{"compound": "ZnMn2O6 (10-11)", "space_group": "P-31m", "system": "11.9 Å slab", "method": "r²SCAN", "N(E) within ~0.2 eV of EF [states/eV per atom]": 0.282, "spin polarisation in the vicinity of the Fermi level [%]": 100, "maximum site-projected spin moment [μB]": 2.430}
{"compound": "RuTa2Sc", "space_group": "Immm", "method": "HISS", "N(E) within ~0.2 eV of EF [states/eV per atom]": 0.579, "average Fermi velocity [10⁵ m/s]": 4.545}
{"compound": "Sn6CuAu3Ni2 (11-20)", "space_group": "P-31m", "system": "7.2 Å slab", "method": "AM05", "N(E) within ~0.2 eV of EF [states/eV per atom]": 0.556}
{"compound": "B2 RuTi (110)", "space_group": "Pm-3m", "system": "8.6 Å slab", "method": "GGA-PBEsol", "N(E) within ~0.2 eV of EF [states/eV per atom]": 0.706}
{"compound": "TiHf4C5 (100)", "space_group": "I4/m", "system": "10.8 Å slab", "method": "SG4", "N(E) within ~0.2 eV of EF [states/eV per atom]": 0.196}
{"compound": "Sn4Au2Ni (001)", "space_group": "C2/m", "system": "5.8 Å slab", "method": "r²SCAN", "remark": "doubtful", "N(E) within ~0.2 eV of EF [states/eV per atom]": 0.490}
{"compound": "NbSr2O4 (100)", "space_group": "I4/mmm", "system": "10.0 Å slab", "method": "HSEsol", "N(E) within ~0.2 eV of EF [states/eV per atom]": 0.242}
{"compound": "Ni2AgSn4", "space_group": "R-3m", "system": "(0001) surface, 8.8 Å film", "method": "HSE12s", "N(E) within ~0.2 eV of EF [states/eV per atom]": 0.563}
{"compound": "InGeTe3", "space_group": "P21/m", "method": "GGA-PBEsol", "N(E) within ~0.2 eV of EF [states/eV per atom]": 0.358}
{"compound": "Y2Mg (110)", "space_group": "P4/mmm", "system": "10.3 Å slab", "method": "mBEEF", "N(E) within ~0.2 eV of EF [states/eV per atom]": 1.261}
{"compound": "Cu4Pt (001)", "space_group": "I4/m", "system": "3.7 Å slab", "method": "r2SCAN+SOC", "N(E) within ~0.2 eV of EF [states/eV per atom]": 0.339}
{"compound": "Nb4VRu", "space_group": "P4/mmm", "method": "BEEF-vdW", "N(E) within ~0.2 eV of EF [states/eV per atom]": 0.934}